DFT-HSE06 predicts that scandium gallium aluminum nitride (Sc2GaAlN4) [#123] (P = 2.5 GPa) has a volume of 10.1 Å^3/atom.